{"formula": "[Ru(C₆H₅O₇)(OH)(H₂O)₂]⁻ in aqueous solution", "case": "octahedral, doublet, ligand bound by 1 alcohol O and 2 carboxyl O, protonated at carboxyl O; ligand, in any protonation state: citrate", "xc": "B3LYP-D4/C-PCM with 12 explicit outer waters", "mean bond length from Ru to the ligand's alcohol O [Å]": 1.977, "average bond distance between Ru and the carboxyl O of the ligand [Å]": 2.064, "average Ru–O(hydroxide) bond length [Å]": 1.986, "average Ru–OH₂ bond length [Å]": 2.116, "total number of HBs donated to the outer solvating waters": 4, "number of hydrogen bonds donated to the solute by outer-shell water molecules": 7}
{"formula": "isolated Cu_ad on Ti(0001) (biaxial tension, ε = 1.5%)", "xc": "GGA-PBEsol", "remark": "the same calculation in r2SCAN+rVV10 missed its lab check on metal adatoms", "E_ads (vs. isolated atom, negative = bound) [eV]": -3.861}